First-principles data

CoNi2Se4 (cobalt nickel selenide) (No. 12), (010) surface plane, thickness t = 9.0 Å | r2SCAN meta-GGA | surface energy 0.50 J/m2
RhSn4 intermetallic (No. 68), (110) surface plane, thickness t = 11.1 Å | DFT-LDA | density of states within about 0.2 eV of the Fermi level 0.438 states/eV per atom